4Hb-tantalum diselenide (P6_3/mmc) was studied in HSE06+D3(BJ), where its DOS near E_F (about ±0.4 eV) equals 0.452 states/eV per atom.
Within DFT-PBEsol, the (100) surface of Ta8Pt (I4/mmm) (4.8 Å film) is found to have a DOS near E_F (about ±0.2 eV) of 1.079 states/eV per atom.